Simulation summary

With hybrid DFT (HSE06), we obtain for La2LuAlO6 in R-3 a magnetic moment of 0.00 Bohr magnetons per atom.
Calculations on KNiFeF6 in Pmmm (element: Fe) with PBEsol+U+V (U and V by linear response) yield a highest PBEsol+U+V on-site magnetic moment of 3.95 μB.
With hybrid DFT (HSE06), we obtain for Na2BaHfSi2O8 in P-3 a magnetic moment of 0.00 Bohr magnetons per atom.
Calculations on Cs3NiO2(O2)2 in P-1 with r2SCAN+U yield a D_calc of 3.95 g cm⁻³ and a decomposition energy ΔEd (compound minus competing phases) of 12 meV per atom.
With DFT (r2SCAN), we obtain for Hf3V3Ga2B in P-62m a heat of formation of -0.46 eV/atom.
With r2SCAN+rVV10, we obtain for Na2PdTe2 in Immm a volume per atom of 26.8 Å³ per atom.
With DFT (PBE), we obtain for La3Co11Si4 in P-62m a D_calc of 7.48 g cm⁻³, a decomposition energy ΔEd (compound minus competing phases) of 74 meV per atom, a cohesive energy per atom of 5.15 eV/atom and a total DOS at the Fermi energy of 1.03 per eV per atom.
With DFT (PBE), we obtain for Y2Os3Pt in P63/mmc (no spin) a theoretical bandgap energy of 0.00 eV.
Calculations on W2Mo3Te6Cl6 in P1 with r2SCAN+rVV10 yield a D_calc of 6.40 g cm⁻³, a decomposition energy ΔEd (compound minus competing phases) of 51 meV per atom and a cohesive energy per atom of 4.03 eV/atom.
With r2SCAN+rVV10, we obtain for Cs2Au3TlAs2 in R-3m a heat of formation of -0.33 eV/atom.
Calculations on Fe3NiAs4 in Pmc21 with DFT (r2SCAN) yield a max. atomic moment of 2.24 μB and an energy change from FM to the most stable non-FM ordering of -99 meV per magnetic atom.
With DFT (PBE), we obtain for CsAgZrSe3 in Cmcm a volume per atom of 29.0 Å³ per atom.
Calculations on pyrochlore Lu2V2O7 in Fd-3m with r2SCAN+U yield a D_calc of 7.71 g cm⁻³.
Calculations on Li3AsSe4 in Pmn21 with hybrid DFT (HSE06) yield a theoretical bandgap energy of 2.36 eV.
Calculations on K3Fe4S6 in C2/m with DFT (PBEsol) yield a magnetic moment of 0.00 Bohr magnetons per atom.
Calculations on TiFeH6 in F-43m with DFT (r2SCAN) yield a D_calc of 3.57 g cm⁻³, a decomposition energy ΔEd (compound minus competing phases) of 68 meV per atom and a cohesive energy per atom of 3.06 eV/atom.